Computed values

amorphous In-Ga-Zn oxide (In:Ga:Zn = 2:1:2), O atom (bonded to 2 In, 1 Ga and 1 Zn; 2.73 Å from the defect) at interstitial H (charge -1; as H on metal; nearest metals In at 1.8 Å, In at 2.0 Å, In at 3.0 Å, Ga at 3.0 Å and Zn at 3.2 Å) by LAK on r2SCAN geometries (remark: such values missed their lab check; a learned potential made the glass; usually not the lowest form at this charge) => quadrupole coupling C_Q of ¹⁷O -2.45 MHz
ZrCl4 adsorbed on bare GaAs(110), coverage 0.74 per nm², intact by r2SCAN+rVV10 (remark: this method missed its lab check) => adsorption energy (negative if bound) -1.24 eV